Task: estimate the r2SCAN meta-GGA result for Mg₄In₄Ga [I4/mmm, no. 139].
Answer: In quadrupolar coupling constant C_Q (absolute value) 48.8 MHz, highest In NQR frequency 7.97 MHz, gallium electric field gradient (V_zz) 3.89 ×10²¹ V/m², quadrupole asymmetry parameter for gallium 0.00, Ga quadrupolar coupling constant C_Q (absolute value) 16.1 MHz and highest Ga NQR frequency 8.05 MHz